| formula | space group | functional | remark | highest-frequency Γ mode without LO–TO splitting [cm-1] |
|---|---|---|---|---|
| Te₂PbO₆ | P2₁/c, no. 14 | MACE-MPA-0 (machine-learned potential) | doubtful: it relaxed to a cell whose proportions differ from the given one's by over 8%; without LO-TO splitting | 670 |